When unstrained CdS (P63mc) is measured, the electronic permittivity is 5.26 and the refractive index is 2.5 (visible spectrum).
Q: What does PBE give for CdS (P63mc) (on the lattice of CdSe) (remark: doubtful)?
A: The relative permittivity εr (electronic contribution, averaged over directions) is 6.696 and the directionally averaged long-wavelength refractive index is 2.588.

Q: What does SevenNet-l3i5 (machine-learned potential) give for wurtzite GaSb (P63mc) (+2.4% uniaxial strain along [11-20])?
A: The mean atomic volume is 30.2 Å³ per atom.